DFT results

We ran HSE06 on the (010) facet of MgHg$_{2}$S$_{3}$ (magnesium mercury sulfide) (Imm2, #44) (18.4 Å film) and found that its electron affinity (EA) is 4.80 eV.
We ran mBEEF on a neutral missing N atom in CuH$_{3}$NCl (I2$_{1}$3, #199) (48-atom cell) and found that its total magnetic moment per cell is 1 μ_B and its maximum atom-resolved spin moment is 0.177 μ_B.
We ran HSE06 on the La-Ga compound LaGa$_{6}$ (P4/nbm, #125) (remark: doubtful) and found that its D(E) averaged from about 0.4 eV below to about 0.4 eV above E$_{F}$ is 0.102 states/eV per atom.
We ran r2SCAN on substitutional Ag on the Ta site in CrB-type TaB (1 in 14) and found that its substitution energy is 4.54 eV.
When the (100) surface of γ-TeO2 (P212121) (10.7 Å film) is calculated with HSE06, the average nearest-neighbor distance ⟨d$_{NN}$⟩ is 1.860 Å, the geometric slab thickness excluding atomic radii is 12.05 Å and the shortest interatomic distance is 1.781 Å.
We ran PBEsol on Ni substituting for Pd in LaPd2F8 (C2/m) (1 in 6) (remark: doubtful: the cells may be in different spin or electronic states, so their differences needn't come from the stated change) and found that its substitution energy is -0.87 eV.
When AgLi$_{2}$AsS$_{4}$ (I-42m, #121) is calculated with r2SCAN, the formation energy from the elements is -0.71 eV atom⁻¹.
We ran r2SCAN on the (001) facet of MgYGe (magnesium yttrium germanide) (I4/mmm, #139) (7.6 Å film) and found that its computed band gap E$_{g}$ is 0.00 eV.
We ran r2SCAN on the neutral K vacancy in hexagonal potassium thorium fluoride K2ThF6 (P-62m, #189) (supercell size: 27 atoms) and found that its total magnetic moment per cell is 1 μ_B and its maximum atom-resolved spin moment is 0.173 μ_B.
We ran r2SCAN on a neutral missing Ti atom (site 2 of 2) in Ti-Ta-Nb-Ru compound Ti$_{3}$TaNb$_{2}$Ru$_{6}$ (P-3m1, #164) (36-atom cell, from the pure elements) and found that its energy of formation is 1.79 eV.
When the (100) surface of AuAg2 (Immm) (5.7 Å film) is calculated with MS0 (remark: doubtful), the D(E) averaged from about 0.2 eV below to about 0.2 eV above E$_{F}$ is 0.366 states/eV per atom.
When the (11-20) facet of TlTaF$_{6}$ (thallium tantalum fluoride) (R-3m, #166) (7.8 Å film) is calculated with PBEsol, the average nearest-neighbor distance ⟨d$_{NN}$⟩ is 2.014 Å, the geometric slab thickness excluding atomic radii is 6.754 Å and the shortest interatomic distance is 1.873 Å.
When BiHf$_{4}$AsP$_{2}$ (11-20) (P-6m2, #187) (5.6 Å film) is calculated with HSE06 (remark: doubtful: it includes the strain energy of another functional's geometry), the surface energy is 1.60 J m-2.
When Sn substituting for V in Ta2VO6 (P42/mnm) (1 in 4) is calculated with PBEsol (remark: not the ground state), the substitution energy is 2.83 eV.
We ran PET-MAD-S 1.6+D3(BJ) (machine-learned potential) on Rb$_{2}$TeBr$_{4}$I$_{2}$ (101) (I4/m, #87) (12.7 Å film) and found that its surface energy is 0.13 J m-2.
When Ag substituting for Si in B20 NiSi (P213) (1 in 16) is calculated with r2SCAN, the D(E) averaged from about 0.4 eV below to about 0.4 eV above E$_{F}$ is 0.296 states/eV per atom.
When the (100) facet of BaFeP (barium iron phosphide) (P4/nmm, #129) (17.1 Å film) is calculated with HSE06 (remark: doubtful: it includes the strain energy of another functional's geometry), the surface energy is 1.05 J m-2.
We ran PBEsol on substitutional Sr on the Ba site (site 2 of 3) in Ba-Ga compound Ba$_{5}$Ga (P4/mmm, #123) (1 in 20) and found that its cell length a is 4.118 Å, its lattice constant c is 17.09 Å, its ⟨d$_{NN}$⟩ (dopant site, 5-fold coordination) is 3.435 Å and its volumetric strain based on volume per atom is -0.806 %.
When the Eu-Zn-Al compound EuZnAl$_{3}$ (F222, #22) is calculated with vdW-DF-cx+U+SOC, the computed band gap E$_{g}$ is 0.00 eV.
We ran HISS on substitutional Bi on the Mg site (4-fold site) in Mg$_{2}$SiO$_{4}$ (Cmc2$_{1}$, #36) (1 in 20) and found that its computed width of the largest electronic gap close to E$_{F}$ is 3.099 eV, its computed HOMO-LUMO energy gap ΔE$_{HL}$ is 2.445 eV, its total magnetic moment per cell is 1 μ_B and its maximum atom-resolved spin moment is 0.104 μ_B. Experiment gives undoped Mg2SiO4 (forsterite, Pnma) a band gap of 8.7 eV (300 K, normal-incidence specular reflectance).
When Sc$_{2}$In$_{2}$AlN$_{5}$ (scandium indium aluminum nitride) (R-3m, #166) is calculated with r2SCANh, the computed width of the largest electronic gap close to E$_{F}$ is 2.542 eV and the computed HOMO-LUMO energy gap ΔE$_{HL}$ is 2.542 eV.
We ran PBEsol on a (11-20)-oriented slab of SrAl$_{2}$H$_{2}$ (strontium aluminum hydride) (about 14 Å thick, with Cl for the outermost H) and found that its D(E) averaged from about 0.2 eV below to about 0.2 eV above E$_{F}$ is 0.196 states/eV per atom.
We ran rVV10 on TlCdF2Cl (P4mm) and found that its G$_{VRH}$ is 11.36 GPa, its polycrystalline Young's modulus (Hill) is 31.24 GPa, its C$_{11}$ is 82.09 GPa and its C$_{12}$ is 37.52 GPa.
When the (100) facet of In$_{2}$GaAlTe$_{4}$ (indium gallium aluminum telluride) (C2, #5) (7.0 Å film) is calculated with HSE06, the computed min. direct gap is 1.858 eV.